Simulation summary

Within PBEsol (partly with r²SCAN force constants) + T-matrix and Boltzmann transport, As at the Zn position in zincite (ZnO) (+1 charge state, 1 × 10²⁰ defects per cm³, excluding phonon scattering by free carriers) (remark: the same calculation in r2SCAN missed its lab check on dopants that give free carriers; the defect's scattering is probably a little low; the longest shear waves are probably too slow; rough, as an atom is too loosely held to be harmonic; rough, as it relaxed to another structure than r2SCAN's; that move may be an artifact of one k-point) is found to have a mean phonon-defect scattering rate from the force-constant change alone (0.5 THz) of 8.2 ns⁻¹ and a mean phonon-defect scattering rate from the force-constant change alone (1 THz) of 230 ns⁻¹.
*RuO4 → *RuO3 + *O on Ru(0001) predosed with oxygen to 5.9 atoms nm⁻² (A = 1.02 nm²) was studied in optB88-vdW//rev-vdW-DF2 (remark: the same calculation in rev-vdW-DF2 missed its lab check on clean surfaces' barriers; no saddle was found on the path), where its energy of the proposed path's top relative to the gas-phase reactant equals -3.42 eV.
SiI3OC(CH3)(CHC(CH3)(O)) adsorbed on Ni/Si-terminated NiSi(111) was studied in detailed balance with unit sticking on r²SCAN+rVV10//rev-vdW-DF2 (remark: the same calculation in rev-vdW-DF2 missed its lab check on binding energies; a lower, chelated state may have been missed), where its log10 of the desorption rate constant in s⁻¹ (200 °C) equals -8.5, its log10 of the desorption rate constant in s⁻¹ (300 °C) equals -3.6 and its log10 of the desorption rate constant in s⁻¹ (400 °C) equals -0.1.
the gas-phase dissociative electron attachment e⁻ + C2F2 → C2F + F⁻ (parent molecule: difluoroacetylene) was studied in ωB97M-V//ωB97X-D3(BJ) (remark: not checked against measurements), where its thermochemical threshold energy at 0 K equals 2.01 eV.